First-principles data

When InP(110) slab, initially bare, with Br surface coverage of 5.4 atoms per square nanometre (1.47 nm² cell) is calculated with r2SCAN+rVV10 (remark: a rebuilt layer, which a real surface needn't reach; from a provisional projection), the initial-state average ICOHP of the back bonds to P left unbroken, for surface In that gains 1 added Br neighbours is -4.67 eV and the average In-P back-bond ICOHP after surface modification (unbroken bonds, surface In with 1 added Br) is -4.36 eV.